Simulation summary

formula & symmetry & method & E$_{f}$ [eV/atom] \\
\hline
Ir$_{3}$Pt & I4/mmm & PET-MAD-S 1.6 (machine-learned potential) & 0.06 \\
TiNi$_{5}$ & F$\bar{4}$3m & DFT-PBEsol & -0.24 \\